Computed values

[rev-vdW-DF2] gaseous Sr(C9H10BN6)2 (C9H10BN6 has SMILES c1cnn([BH-](n2cccn2)n2cccn2)c1), from the crystal with space group P21/c, Z = 4 per primitive cell: lowest harmonic wavenumber = 15 cm^-1
[rev-vdW-DF2] gaseous Hf(C11H19O2)4 (C11H19O2 has SMILES CC(C)C(=O)C=C([O-])CC(C)(C)C), from the crystal with space group C2/c, Z = 2 per primitive cell: lowest harmonic wavenumber = 8 cm^-1